orthorhombic AgNbZrLi [Pmm2, no. 25] (under biaxial strain of +1% in the (100) plane) was studied in optB88-vdW, where its calculated band-gap energy equals 0.00 eV.

defect chalcopyrite CdAl2Te4 [I-4] was studied in DFT-PBE, where its cell volume per atom equals 33.6 Å^3/atom.

cubic nickel cobalt sulfide (NiCo2S4) [Fd-3m, no. 227] was studied in DFT (LDA), where its density of states N(E) averaged over approximately E_F ± 0.4 eV equals 0.517 states/eV per atom.

Within r²SCAN+D3(BJ)-ATM, rhombohedral ordered Mg0.5Zn0.5O [R3m, no. 160] (under biaxial strain of -1.2% in the (0001) plane) (remark: doubtful) is found to have a directional harmonic mean hole mass ⟨1/m_h*⟩⁻¹ of 0.850 m_0.